When a neutral In vacancy (site 1 of 2) in ZnIn2Se4 [I-4] (35-atom cell) is calculated with B3LYP, the theoretical HOMO-LUMO gap is 1.472 eV, the cell spin magnetic moment is 1 Bohr magnetons and the maximum site-projected spin moment is 0.299 Bohr magnetons. We ran r²SCAN on MnNiF4 [Cmmm, #65] and found that its theoretical HOMO-LUMO gap is 1.700 eV. We ran MS2 on CdZn2O3 [P63mc, #186] and found that its theoretical HOMO-LUMO gap is 0.143 eV. When the Bi_Sb⁰ defect (site 2 of 3) in BiSb3Se2Te4 [Cm, #8] (simulation box of 30 atoms) is calculated with PBE+D3(BJ), the theoretical HOMO-LUMO gap is 0.170 eV.